DFT results

We ran DFT-HSE06 on trigonal CdZnSrF6 [#149] (+2% biaxial strain in the (0001) plane, other dimensions held) and found that its calculated smallest direct gap is 6.613 eV, its energy relative to the unstrained cell is 6.196 meV/atom and its mean in-plane stress, positive in tension is 3.054 GPa.
When triclinic SnAu4Pd [#2] is calculated with DFT-PBEsol, the volume is 17.3 Å³/atom.
We ran DFT-r2SCAN on Mg3Cu2In [P4/mmm] (on the lattice of Mg3Pd2In) and found that its density of states within about 0.2 eV of the Fermi level is 0.293 states/eV per atom, its Drude plasma energy (mean over directions) is 7.948 eV, its Drude plasma energy (in the basal plane) is 8.128 eV, its Drude plasma energy (along c) is 7.575 eV, its resistivity times mean free path, ρλ (mean over directions) is 9.660 10⁻¹⁶ Ω m² and its resistivity times mean free path, ρλ (in the basal plane) is 9.395 10⁻¹⁶ Ω m².
We ran optB88-vdW on MgLa3Y2 [P4/mmm] (+0.75% uniaxial strain along [110]) and found that its volume is 33.2 Å³/atom.
When tetragonal In2Ti6N [#123] is calculated with DFT (LDA), the calculated band gap is 0.00 eV.
When monoclinic SnGe3Se2STe [#6] is calculated with HSEsol, the calculated band gap is 0.76 eV.
When rhombohedral In4ZnCdO8 [#160] (-0.8% biaxial strain in the (0001) plane) is calculated with DFT-r2SCAN, the energy relative to the unstrained cell is 1.389 meV/atom and the mean in-plane stress, positive in tension is -2.111 GPa.
We ran SevenNet-0 (machine-learned potential) on Ni5Al4Si [P4/mmm] and found that its formation energy is -0.62 eV/atom.